DFT results

crystal  space group  system  functional  remark  result
CdZnTe2  P-4m2  +3% uniaxial strain along [110], other dimensions held  HSE06+BSE  -  median optical excitation energy 3.813 eV
cubic Co₂InU  Fm3̄m  -  PBEsol  without LO-TO splitting  highest optical phonon frequency at Γ 172 cm⁻¹
rhombohedral AsBa₂GePd₆  R3̄m  -  MS-B86bl  -  mean density of states in a window of roughly ±0.2 eV centred on E_F 0.420 states/eV per atom
trigonal O₆RuSrTe  P312  -  r²SCAN0  -  calculated energy band gap 3.14 eV
rhombohedral CoOSc₂  R3̄m  -2% [0001] uniaxial strain  SOGGA  -  average volume per atom 13.1 Å³ per atom
B2S2O9  C2  at 3 GPa  HSE06+D3  -  calculated energy band gap 9.45 eV
orthorhombic CoFeSi  Pnma  at a pressure of 10 GPa  HSE06  doubtful: the cells may be in different spin or electronic states, so their differences needn't come from the stated change  net magnetic moment μ 1.10 Bohr magnetons per atom
orthorhombic IrMgSn₂  Cmcm  -  LDA  -  mean density of states in a window of roughly ±0.2 eV centred on E_F 0.297 states/eV per atom